compound, method, formation enthalpy [eV/atom]
δ′-LiAl3, LDA, -0.1